DFT results

We ran GLLB-SC on SrAl₂TiO₆ (R32, #155) and found that its hole mass (harmonic mean over directions) is 1.638 m_e. We ran PBE+D3(BJ) on MgSnO₂ (P4mm, #99) (at 4 GPa) and found that its hole mass (harmonic mean over directions) is 0.835 m_e. When Pb₂BiTaO₆ (Amm2, #38) is calculated with DFT (LDA), the hole mass (harmonic mean over directions) is 0.581 m_e. We ran rev-vdW-DF2 on WMo3Te8 (Imm2) (-1.2% biaxial strain in the (001) plane) and found that its hole mass (harmonic mean over directions) is 1.491 m_e, its energy relative to the unstrained cell is 2.381 meV/atom and its mean in-plane stress, positive in tension is -1.218 GPa.